First-principles data

Within optB86b-vdW, RbCdCl3 in P63/mmc (+0.75% biaxial strain in the (10-10) plane) is found to have a calculated smallest direct gap of 3.477 eV.

Experimentally, unstrained LiTaO3 (R3c) has a band gap of 4.7 eV. ferroelectric LiTaO3 in R3c (+0.8% biaxial strain in the (10-10) plane) was studied in GW (G0W0 from PBEsol), where its calculated band gap equals 5.48 eV.

Within r2SCAN+rVV10, Sn2SeS3 in R-3m is found to have a highest zone-centre vibration of the computed cell of 331.7 cm⁻¹ and an energy of mixing from SnSe2 and SnS2 in the R-3m structure of 4.854 meV/atom.

Experiment gives unstrained MoN (hexagonal) a density of 9.18 g/cm³ (theoretical (full) density). Within DFT-r2SCAN, MoN in P63/mmc (-1.2% biaxial strain in the (11-20) plane) is found to have a lattice constant a of 2.826 Å, a lattice constant c of 11.26 Å, a density of 9.285 g/cm³, a mean distance to the nearest neighbour of 2.137 Å, a shortest distance from Mo to its first shell of neighbours of 2.118 Å and a longest distance from Mo to its first shell of neighbours of 2.197 Å.

Within HSEsol+SOC, Pd3InCu2 in P-3m1 is found to have a density of states within about 0.2 eV of the Fermi level of 0.313 states/eV per atom.

Within DFT-PBEsol, In2Ga5P7 in R3m is found to have a lowest optical phonon at the zone centre (negative if imaginary) of 37.56 cm⁻¹.

Within mBEEF, HgSc4Sb4S in R3m is found to have an energy of formation of -0.54 eV per atom.

BaAgGa3 in Fmm2 was studied in DFT-PBEsol, where its density of states within about 0.4 eV of the Fermi level equals 0.436 states/eV per atom.